DFT results

compound	space group	system	method	remark	result
Zr$_{6}$CoAs$_{2}$ (zirconium cobalt arsenide)	P31m	-	AM05	-	density of states within about 0.4 eV of the Fermi level 0.870 states/eV per atom
Au12CuIn3	P4/mmm	neutral Au vacancy (site 2 of 5), 32-atom cell	BEEF-vdW	-	density of states within about 0.4 eV of the Fermi level 0.331 states/eV per atom
Rh2NiInC	P4/mmm	neutral Ni vacancy, 30-atom cell	WC	-	density of states within about 0.4 eV of the Fermi level 0.516 states/eV per atom
Ni2PTe2	P63/mmc	Al substituting for Ni, 1 in 12	vdW-DF2	-	density of states within about 0.4 eV of the Fermi level 0.521 states/eV per atom
LaCuO$_{3}$ (lanthanum copper oxide)	R-3c	$\mathrm{Zr_{Cu}}$ defect, 1 out of 8	HSE06	doubtful: a missing or small moment may come from starting with too little spin, or none	density of states within about 0.4 eV of the Fermi level 0.097 states/eV per atom
S5 Te3 V2 W2	Pm	-	EV93	-	density of states within about 0.4 eV of the Fermi level 0.532 states/eV per atom
Co$_{5}$Si$_{3}$ (cobalt silicide)	P6$_{3}$/mcm	$\mathrm{Al_{Co}}$ defect (8-fold site), 1 out of 20	PBEsol	-	density of states within about 0.4 eV of the Fermi level 0.861 states/eV per atom; spin polarisation near the Fermi level -21.93 %; net spin moment of the cell 6.052 μB; largest spin moment on one atom 0.556 μB
Ta3Sn	Pm-3n	Be substituting for Sn, 12.5% Be	PBEsol	doubtful: the average over energy may be far from the value at the Fermi level itself, and can even change the other way	density of states within about 0.4 eV of the Fermi level 1.026 states/eV per atom
FeGa intermetallic	R-3m	$\mathrm{Al_{Fe}}$ defect (site 2 of 3), 1 out of 13	PBEsol	-	density of states within about 0.4 eV of the Fermi level 0.701 states/eV per atom; spin polarisation near the Fermi level -36.06 %; net spin moment of the cell 20.83 μB; largest spin moment on one atom 2.217 μB
Hf1 S1 Te1	P-3m1	-	r2SCAN-L	doubtful	density of states within about 0.4 eV of the Fermi level 0.252 states/eV per atom
Ca$_{2}$Au$_{3}$InAl$_{4}$ intermetallic	P-4m2	-	optB88-vdW	-	density of states within about 0.4 eV of the Fermi level 0.422 states/eV per atom
Au$_{2}$In intermetallic	I4/mmm	$\mathrm{Pd_{Au}}$ defect, 1 out of 18	HSE06	-	density of states within about 0.4 eV of the Fermi level 0.294 states/eV per atom
LaPd$_{4}$Sn$_{2}$ intermetallic	P4$_{2}$/mnm	-	PBEsol	-	density of states within about 0.4 eV of the Fermi level 0.576 states/eV per atom; shear modulus (Hill average) 37.96 GPa; Young's modulus (Hill average) 103.5 GPa; elastic constant C11 141.8 GPa; elastic constant C12 109.1 GPa; elastic constant C13 115.7 GPa
ScZrN$_{2}$ (scandium zirconium nitride)	R-3m	$\mathrm{As_{N}}$ defect, 1 out of 14	HISS	-	density of states within about 0.4 eV of the Fermi level 0.190 states/eV per atom
Y$_{5}$AgCu$_{2}$ intermetallic	I4/mcm	$\mathrm{Cu_{Y}}$ (q = 0) defect (12-fold site), 32-atom supercell	LDA	-	density of states within about 0.4 eV of the Fermi level 1.202 states/eV per atom
In$_{5}$S$_{7}$ (indium sulfide)	C2/m	$\mathrm{V_{In}}$ (q = 0) defect (site 3 of 3), 36-atom supercell	HSE06	-	density of states within about 0.4 eV of the Fermi level 0.002 states/eV per atom